DFT results

- Mg$_{2}$SeBr$_{2}$ in R$\bar{3}$m: r2SCAN+rVV10 modulus of rigidity 17 GPa, modulus of elasticity in tension 43 GPa
- LiTa$_{12}$O$_{12}$ in P4/mmm: r²SCAN modulus of rigidity 171 GPa, modulus of elasticity in tension 426 GPa
- pyrolusite (manganese dioxide): r2SCAN+U modulus of rigidity 119 GPa, modulus of elasticity in tension 308 GPa
- MgBeSi$_{2}$N$_{4}$ in I$\bar{4}$: r2SCAN+rVV10 modulus of rigidity 134 GPa, modulus of elasticity in tension 332 GPa
- Mn$_{3}$CoRu$_{4}$ in P$\bar{3}$m1: r²SCAN modulus of rigidity 95 GPa, modulus of elasticity in tension 246 GPa
- Li$_{3}$RuO$_{4}$ in P2/c: r²SCAN modulus of rigidity 65 GPa, modulus of elasticity in tension 160 GPa
- TaVFe$_{2}$SnSb in P$\bar{4}$m2: r²SCAN modulus of rigidity 63 GPa, modulus of elasticity in tension 160 GPa
- Cu$_{2}$AgSn in Pmmn: r²SCAN modulus of rigidity 33.7 GPa, modulus of elasticity in tension 91.7 GPa
- ThCN in C2/m: r²SCAN modulus of rigidity 37 GPa, modulus of elasticity in tension 99 GPa
- La$_{5}$PtGa$_{3}$P in Imm2: r²SCAN modulus of rigidity 22 GPa, modulus of elasticity in tension 59 GPa
- GdCo in I4$_{1}$/amd: r²SCAN modulus of rigidity 25 GPa, modulus of elasticity in tension 64 GPa
- wurtzite-derived Mg$_{2}$PN$_{3}$: r²SCAN modulus of rigidity 94 GPa, modulus of elasticity in tension 237 GPa
- Mg$_{3}$TiO$_{4}$ in P$\bar{3}$m1: r2SCAN+U modulus of rigidity 122 GPa, modulus of elasticity in tension 294 GPa
- V3O5 in P21/c: r2SCAN+U modulus of rigidity 79 GPa, modulus of elasticity in tension 208 GPa
- Mn$_{6}$CrO$_{7}$ in P4$_{2}$/mmc: r2SCAN+U modulus of rigidity 27 GPa, modulus of elasticity in tension 76 GPa
- Nb$_{2}$V$_{4}$O$_{9}$ in P1: r²SCAN modulus of rigidity 86 GPa, modulus of elasticity in tension 222 GPa
- Hf3ZrCrFeAl6 in R3m: r²SCAN modulus of rigidity 94 GPa, modulus of elasticity in tension 226 GPa
- Cu$_{3}$PdO$_{4}$ in Pmmm: r2SCAN+U modulus of rigidity 26 GPa, modulus of elasticity in tension 75 GPa
- Mn$_{2}$AlSi$_{3}$B$_{24}$ in Pmn2$_{1}$: r²SCAN modulus of rigidity 120 GPa, modulus of elasticity in tension 291 GPa
- MgFeO$_{2}$ in Fddd: r2SCAN+U modulus of rigidity 85 GPa, modulus of elasticity in tension 219 GPa
- NbVMn$_{4}$ in F$\bar{4}$3m: GGA-PBEsol modulus of rigidity 85 GPa, modulus of elasticity in tension 231 GPa
- LiV$_{3}$OF$_{11}$ in P2$_{1}$: r2SCAN+U+rVV10 modulus of rigidity 24 GPa, modulus of elasticity in tension 58 GPa
- rutile (titanium dioxide): r²SCAN modulus of rigidity 121 GPa, modulus of elasticity in tension 309 GPa; vs experiment: shear modulus 113.1 GPa (rutile), Young's modulus 283 GPa (rutile, ceramic)
- ReO3-type calcium hexafluorozirconate: r²SCAN modulus of rigidity 24 GPa, modulus of elasticity in tension 64 GPa
- Sr2FeOsO6 in I4/m: r2SCAN+U modulus of rigidity 75 GPa, modulus of elasticity in tension 198 GPa
- HoCr$_{2}$O$_{5}$ in P2$_{1}$/c: r2SCAN+U modulus of rigidity 87 GPa, modulus of elasticity in tension 224 GPa
- FeRh$_{2}$Al$_{3}$ in P4/mmm: r²SCAN modulus of rigidity 101 GPa, modulus of elasticity in tension 251 GPa
- B$_{2}$O$_{3}$ (boron oxide) in P3$_{1}$21, spin-restricted: r2SCAN+rVV10 modulus of rigidity 11.4 GPa, modulus of elasticity in tension 26.6 GPa; vs experiment: B2O3 (amorphous): Young's modulus 17 GPa; B2O3 (amorphous, glass): shear modulus 6.55 GPa (298 K)
- Mg$_{2}$PtSi in P6$_{3}$/mmc: r²SCAN modulus of rigidity 69 GPa, modulus of elasticity in tension 170 GPa
- Sr$_{3}$Co$_{2}$O$_{6}$ in R$\bar{3}$c: r2SCAN+U modulus of rigidity 65 GPa, modulus of elasticity in tension 167 GPa
- AgFe$_{4}$F$_{14}$ in C2/c: r2SCAN+U modulus of rigidity 29 GPa, modulus of elasticity in tension 61 GPa
- SrMoN$_{2}$ in Pna2$_{1}$: r²SCAN modulus of rigidity 32 GPa, modulus of elasticity in tension 86 GPa